DFT results

compound & case & theory & Ni-C separation at the saddle point for the dissociating bond [Å] & imaginary frequency of the transition state (magnitude, rigid slab) [cm-1] & net atomic Bader charges summed over the adsorbate in the transition state [e] & E$_{ZPE}$(TS) − E$_{ZPE}$(IS) [eV] \\
\hline
the reaction Ni(CH2CHCH2)(Cp)* → Ni(Cp)* + CH2CHCH2* on Si-terminated NiSi2(111) precovered with 2.6 N(CH3)2 per nm² & 1.15 nm² cell & rev-vdW-DF2 & 3.07 & 67 & -0.85 & -0.04 \\